{"compound": "CuAl5", "space_group": "Pmmm, No. 47", "method": "PET-OMAD-S (machine-learned potential)", "formation energy from the elements [eV/atom]": -0.02}
{"compound": "La2Ge2Se", "space_group": "R-3m", "system": "+2.25% shear strain between [0001] and [11-20]", "method": "r²SCAN", "average nearest-neighbor distance [Å]": 2.874, "shortest La nearest-neighbour distance [Å]": 3.113, "first-shell La bond distance (max.) [Å]": 3.379}